Computed values

Al3Lu intermetallic (Pm-3m, #221), randomly located lutetium vacancy defects (V_Lu), 5.8 per 100 lattice sites, or 23% of the Lu sites by PBEsol → typical nearest-neighbor distance d(Lu–Lu) 4.07 Å, typical interatomic distance from lutetium to the closest aluminum atom 2.89 Å, typical nearest-neighbor distance d(Al–Al) 2.82 Å